formula, case, functional, remark, result
Ta(CH₃)₃Cl₂(ads) → Ta(CH₃)₂Cl₂(ads) + CH₃(ads) on the Al-terminated (110) surface of Al₃Ta at a C₂H₅ precoverage of 5.0 nm⁻², 1.4 nm² cell, harmonic transition-state theory on r²SCAN+rVV10//rev-vdW-DF2, "the same calculation in rev-vdW-DF2 missed its lab check on clean surfaces' barriers; the barrier may be too high, as the path starts above the reactants' lowest state; a lower path may have been missed; may be too fast, as any rise to the separated fragments isn't counted; DFT didn't follow the whole path", "log10 of the rate constant of the forward reaction in s⁻¹ at 200 °C -4.1; log10 of the rate constant of the forward reaction in s⁻¹ at 300 °C -1.4; log10 of the rate constant of the forward reaction in s⁻¹ at 400 °C 0.6; log10 of the reactive sticking coefficient at 300 °C, neglecting site blocking by the layer -14.8"
dissociation of adsorbed SiI₂ into SiI* and I* on Si-terminated Mo₅Si₃(110), -, harmonic transition-state theory on rev-vdW-DF2, this method missed its lab check on barriers, log10 of the rate constant of the forward reaction in s⁻¹ at 200 °C 9.2; log10 of the rate constant of the forward reaction in s⁻¹ at 300 °C 9.8; log10 of the rate constant of the forward reaction in s⁻¹ at 400 °C 10.2; log10 of the backward rate constant in site⁻¹ s⁻¹ at 300 °C and unit coverages 4.3; log10 of the reactive sticking probability at 300 °C 0.0
CH₃CH₂I* → CH₃CHI* + H* on Rh(111) with 2.5 Me-amd per nm², "1.57 nm² cell, Me-amd: N,N'-dimethylacetamidinate", harmonic transition-state theory on r²SCAN+rVV10//rev-vdW-DF2, "the same calculation in rev-vdW-DF2 missed its lab check on clean surfaces' barriers; the barrier may be too high, as the path starts above the reactants' lowest state; the slab's lower magnetic state isn't used", log10 of the rate constant of the forward reaction in s⁻¹ at 200 °C 2.3; log10 of the rate constant of the forward reaction in s⁻¹ at 300 °C 3.9; log10 of the rate constant of the forward reaction in s⁻¹ at 400 °C 5.0; log10 of the backward rate constant in site⁻¹ s⁻¹ at 300 °C and unit coverages 6.9
reaction Al(CH3CH(CH2)CH3)3* → Al(CH3CH(CH2)CH3)2* + CH3CH(CH2)CH3* on Al-terminated RuAl(100) precovered with 2.5 (Cp) per nm², 1.61 nm² cell, harmonic transition-state theory on RPBE//rev-vdW-DF2, "may be too fast, as any rise to the separated fragments isn't counted; the reactant is unbound in this method, so this means little", log10 of the rate constant of the forward reaction in s⁻¹ at 200 °C -7.6; log10 of the rate constant of the forward reaction in s⁻¹ at 300 °C -4.3; log10 of the rate constant of the forward reaction in s⁻¹ at 400 °C -2.0